r2SCAN+rVV10 run on (di-sec-butylamino)silane adsorbed on α-cristobalite SiO2(101) with 4.9 single silanols per nm², undissociated, 0.61 molecules/nm² (remark: this method missed its lab check) finished: E_ads (negative for stable adsorption) = -0.76 eV
r2SCAN+rVV10 run on H2O on clean NiAl(110), undissociated, 1.08 molecules/nm² (remark: this method missed its lab check) finished: E_ads (negative for stable adsorption) = -0.64 eV
r2SCAN+rVV10 run on atomic O adsorbed on bare θ-TaN(0001), ending in Ta, adsorbate density 1.12 nm^-2 (remark: this method missed its lab check; the surface is metastable, as it has a lower form) finished: E_ads (negative for stable adsorption) = -8.63 eV, adsorption energy referenced to half a gas-phase O2 molecule = -5.80 eV
r2SCAN+rVV10//rev-vdW-DF2 run on CH3C(CH2)OH/Co(0001) (remark: the same calculation in rev-vdW-DF2 missed its lab check) finished: adsorption energy (negative values indicate binding) = -1.31 eV, ΔE_form with CH4, H2O and H2 gases as the energy reference = 2.41 eV
RPA+rSE@PBEsol//r2SCAN+rVV10 run on CH4 adsorbed on bare Ge(100), with buckled dimers (p(2×2)), coverage 0.78 per nm², intact (remark: this method missed its lab check) finished: E_ads (negative for stable adsorption) = -0.16 eV
HSE06-D3//r2SCAN+rVV10 run on CF3COOH adsorbed on hydroxylated monoclinic ZrO2(-111), with 4.5 bridging OH per nm², coverage 0.75 per nm², intact (remark: not checked against measurements; at best metastable, as a reacted form is lower in r2SCAN+rVV10; a bond of the surface opens) finished: E_ads (negative for stable adsorption) = -1.59 eV
r2SCAN+rVV10 run on SiMe3(NHSiMe3) adsorbed on hydroxylated anatase TiO2(001), with 4.7 terminal OH per nm², undissociated, 0.78 molecules/nm² (remark: not checked against measurements; the real surface's reconstruction is left out) finished: E_ads (negative for stable adsorption) = -1.00 eV
rev-vdW-DF2 run on Ru(acac)3 adsorbed on Ru(0001), with a full layer of H in fcc hollows, coverage 0.63 per nm², intact (remark: not checked against measurements) finished: E_ads (negative for stable adsorption) = -0.74 eV
RPBE//rev-vdW-DF2 run on cyclo[CH2CH2CH2CH2CHCH] adsorbed on Si/Ti-terminated C54-TiSi2(131) (axes a < b < c) (remark: the same calculation in rev-vdW-DF2 missed its lab check) finished: adsorption energy (negative values indicate binding) = -0.04 eV, ΔE_form (ref. CH4(g) and H2(g)) = 5.98 eV
RPBE//rev-vdW-DF2 run on CH3(ads) on (Al,Sc)-terminated Al3Sc(111) with C preadsorbed at 9.5 nm⁻², periodic surface cell of 1.16 square nanometres (remark: the same calculation in rev-vdW-DF2 missed its lab check on clean surfaces; the surface itself rearranges; the layer rearranges into a lower form than its reference; an adsorbed state may be short-lived; may include a further rebuilding of the surface) finished: adsorption energy (negative values indicate binding) = -1.72 eV, ΔE_ads relative to the clean surface (positive = weaker adsorption) = -0.06 eV
optB88-vdW//rev-vdW-DF2 run on Si2H6 on the (110) surface of molybdenum precovered with 1.7 (CH3)3CN species per nm², periodic surface cell of 1.75 square nanometres (remark: the same calculation in rev-vdW-DF2 missed its lab check on clean surfaces; an adsorbed state may be short-lived; only a state on top of the layer, and a chemisorbed one may have been missed; it may split as it lands) finished: adsorption energy (negative values indicate binding) = -0.41 eV
rev-vdW-DF2 run on SiI4 adsorbed on Ni/Si-terminated NiSi(111) (remark: this method missed its lab check; some starts fell apart, so it may be short-lived) finished: adsorption energy (negative values indicate binding) = -0.81 eV, ΔE_form with HI, SiH4 and H2 gases as the energy reference = -3.47 eV
rev-vdW-DF2//r2SCAN+rVV10 run on CH3(ads) on a-HfO2, OH site density 6.7 /nm², undissociated, 0.84 molecules/nm² (remark: not checked against measurements; one small patch, and a learned potential made the glass) finished: E_ads (negative for stable adsorption) = -0.20 eV
rev-vdW-DF2//r2SCAN+rVV10 run on SiH4 adsorbed on chlorinated α-Al2O3(0001), with 5.1 terminal Cl and 5.1 bridging OH per nm², undissociated, 0.73 molecules/nm² (remark: not checked against measurements) finished: E_ads (negative for stable adsorption) = -0.16 eV
RPBE-D3//r2SCAN+rVV10 run on SiHCl3 adsorbed at the fluorinated (10-10) face of wurtzite ZnO, 11.9 F per square nanometre, undissociated, 0.75 molecules/nm² (remark: not checked against measurements; the surface is metastable, as it has a lower form; at best metastable, as a reacted form is lower in r2SCAN+rVV10) finished: E_ads (negative for stable adsorption) = -0.34 eV
rev-vdW-DF2//r2SCAN+rVV10 run on HfCl4 on fluorinated cubic bixbyite In2O3(111) with F_br at 3.4 nm⁻², undissociated, 0.56 molecules/nm² (remark: not checked against measurements; a bond of the surface opens) finished: E_ads (negative for stable adsorption) = -2.15 eV
RPBE-D3//r2SCAN+rVV10 run on MoF6 adsorbed on NH2/NH3-terminated AlN(0001), 3 NH2 and 1 NH3 per 4 top Al atoms, undissociated, 1.00 molecules/nm² (remark: not checked against measurements; the gap nearly closes, so it's sensitive to the cell and method; the slab has an unscreened polarization field) finished: E_ads (negative for stable adsorption) = -0.59 eV
optB88-vdW//rev-vdW-DF2 run on Al(CH3)3 adsorbed on Al-terminated θ-CuAl2(001) precovered with 4.1 CH3 per nm², 1.46 nm² cell (remark: the same calculation in rev-vdW-DF2 missed its lab check on clean surfaces; the surface itself rearranges) finished: adsorption energy (negative values indicate binding) = -1.12 eV, ΔE_ads relative to the clean surface (positive = weaker adsorption) = -0.09 eV
RPBE//rev-vdW-DF2 run on Al(C2H5)2(CH3) adsorbate on Al3Ti(110), Al-terminated (remark: the same calculation in rev-vdW-DF2 missed its lab check; some starts fell apart, so it may be short-lived) finished: adsorption energy (negative values indicate binding) = 0.05 eV, formation energy w.r.t. Al(s) + CH4(g) + H2(g) = 4.06 eV
ωB97M-V//r2SCAN+rVV10 run on phenol adsorbed on Si(100)-(2×1), with one Cl on each dimer atom, undissociated, 0.85 molecules/nm² (remark: not checked against measurements) finished: E_ads (negative for stable adsorption) = -0.38 eV
optB88-vdW//rev-vdW-DF2 run on SiH2F2/Ir(211) (remark: the same calculation in rev-vdW-DF2 missed its lab check; some starts fell apart, so it may be short-lived) finished: adsorption energy (negative values indicate binding) = -0.38 eV, ΔE_form with HF, SiH4 and H2 gases as the energy reference = -2.97 eV
ωB97M-V//r2SCAN+rVV10 run on HNMe2 adsorbed on bare Cu2O(111), undissociated, 0.81 molecules/nm² finished: E_ads (negative for stable adsorption) = -2.02 eV
r2SCAN+rVV10 run on HBr on clean MgO(100), undissociated, 0.71 molecules/nm² (remark: not checked against measurements; at best metastable, as a reacted form is lower in r2SCAN+rVV10) finished: E_ads (negative for stable adsorption) = -0.28 eV
RPBE-D3//r2SCAN+rVV10 run on NEt3 adsorbed on amorphous Si2N2O with 1.7 NH2, 3.4 OH and 3.4 NH per nm², undissociated, 0.85 molecules/nm² (remark: not checked against measurements; one small patch, and a learned potential made the glass; the surface is metastable, as it has a lower form) finished: E_ads (negative for stable adsorption) = -0.86 eV
ωB97M-V//r2SCAN+rVV10 run on SiF4 on a free-standing WSe2 monolayer, undissociated, 0.66 molecules/nm² (remark: not checked against measurements) finished: E_ads (negative for stable adsorption) = -0.26 eV
HSE06-D3//r2SCAN+rVV10 run on GeH4(ads) on a-InGaZnO4, OH site density 6.9 /nm², undissociated, 0.86 molecules/nm² (remark: not checked against measurements; one small patch, and a learned potential made the glass; the surface is metastable, as it has a lower form) finished: E_ads (negative for stable adsorption) = -0.43 eV
rev-vdW-DF2 run on Ni(iPr-amd)2 adsorbed on Si-terminated NiSi2(111), iPr-amd: N,N'-diisopropylacetamidinate (remark: this method missed its lab check) finished: adsorption energy (negative values indicate binding) = -3.14 eV, formation energy w.r.t. Ni(s) + CH4(g) + NH3(g) + H2(g) = 11.85 eV
r2SCAN+rVV10//rev-vdW-DF2 run on NH3 adsorbed on Rh(111) precovered with 6.0 NH per nm², 1.01 nm² cell (remark: the same calculation in rev-vdW-DF2 missed its lab check on clean surfaces; the slab's lower magnetic state isn't used) finished: adsorption energy (negative values indicate binding) = -0.85 eV, ΔE_ads relative to the clean surface (positive = weaker adsorption) = 0.41 eV
HSE06-D3//r2SCAN+rVV10 run on SiCl4 adsorbed on Si0.5Ge0.5(100) with OH on the Si and H on the Ge of each dimer, on alternate sides of the row, undissociated, 0.82 molecules/nm² (remark: not checked against measurements; one random arrangement of the alloy) finished: E_ads (negative for stable adsorption) = -0.46 eV
rev-vdW-DF2 run on C2H6 on θ = 0.5 ML O (threefold hollows, 2×1) on W(110), undissociated, 0.88 molecules/nm² (remark: not checked against measurements) finished: E_ads (negative for stable adsorption) = -0.26 eV
ωB97M-V//r2SCAN+rVV10 run on SiH3(NiPr2) adsorbed on hydroxylated rutile SnO2(110), with 4.7 terminal OH and 4.7 bridging OH per nm², undissociated, 0.78 molecules/nm² (remark: not checked against measurements; depends on the slab's thickness; at best metastable, as a reacted form is lower in r2SCAN+rVV10) finished: E_ads (negative for stable adsorption) = -0.67 eV
r2SCAN+rVV10//rev-vdW-DF2 run on Al(CH3O)Cl2 adsorbate on Al3Ta(110), Al-terminated (remark: the same calculation in rev-vdW-DF2 missed its lab check) finished: adsorption energy (negative values indicate binding) = -3.02 eV, formation energy with Al(s), CH4(g), H2O(g), HCl(g) and H2(g) as reference species = -4.63 eV